First-principles data

Q: What does PBEsol give for NaMoCl6 (R-3)?
A: The polycrystalline transverse sound velocity is 1.460 km/s and the Debye temperature from elastic constants is 166.5 K.

Task: estimate the MACE-MPA-0 (machine-learned potential) result for ZnCd₅S₄Te₂ (P1).
Answer: polycrystalline transverse sound velocity 1.768 km/s and Debye temperature from elastic constants 194.5 K

Q: What does r2SCAN give for intermetallic TaAg₂ (Cmcm)?
A: The polycrystalline transverse sound velocity is 1.777 km/s and the Debye temperature from elastic constants is 231.2 K.

Q: What does PBEsol give for La2Ni2ON3 (Fmmm)?
A: The polycrystalline transverse sound velocity is 3.395 km/s and the Debye temperature from elastic constants is 482.9 K.

Task: estimate the PBEsol result for MgCdO2 (Pmmn).
Answer: polycrystalline transverse sound velocity 3.380 km/s and Debye temperature from elastic constants 501.5 K

Task: estimate the r2SCAN result for AgCuNi2O4 (P-6m2).
Answer: polycrystalline transverse sound velocity 2.175 km/s and Debye temperature from elastic constants 332.0 K

Q: What does PBEsol give for ordered Zr₀.₅Ti₁.₅PbO₂ (Amm2) (remark: doubtful)?
A: The polycrystalline transverse sound velocity is 2.414 km/s and the Debye temperature from elastic constants is 326.3 K.

Task: estimate the PET-MAD-S 1.6 (machine-learned potential) result for ordered Ca₂N₂Se₀.₅S₀.₅ (C2).
Answer: polycrystalline transverse sound velocity 3.200 km/s and Debye temperature from elastic constants 402.8 K